HfZrCSe (P-6m2), on the lattice of HfZrCS by DFT (r2SCAN) -> mean distance to the nearest neighbour 2.385 Å, mean distance from the Se site to its 6 nearest neighbours 2.706 Å
GaAlSe₃ (R3c, no. 161), on the lattice of GaAlS3 by DFT (r2SCAN) -> mean distance to the nearest neighbour 2.379 Å, mean distance from the Se site to its 4 nearest neighbours 2.441 Å
TaZrCrMo₃ (R3m, no. 160), on the lattice of HfZrCrMo3 by DFT (r2SCAN) -> mean distance to the nearest neighbour 2.761 Å, mean distance from the Ta site to its 16 nearest neighbours 3.126 Å
Mg₅S₂Te₃ (I4̄m2, no. 119), +3.6% shear strain between [110] and [001] by DFT (r2SCAN) -> mean distance to the nearest neighbour 2.628 Å, shortest distance from Mg to its first shell of neighbours 2.485 Å, longest distance from Mg to its first shell of neighbours 2.785 Å